Cu [Fm-3m, No. 225], B_i–P_Cu defect pair, 108-site supercell / PBEsol on rescaled r²SCAN geometries (remark: not checked against measurements; the lone B has another site of nearly the same energy; only an order of magnitude, with no vibrational entropy) / log₁₀ Keq for the pairing reaction X + Y ⇌ XY at 100 °C (dilute limit, concentrations normalized per host atom) 6.2 / log₁₀ Keq for the pairing reaction X + Y ⇌ XY at 400 °C (dilute limit, concentrations normalized per host atom) 3.8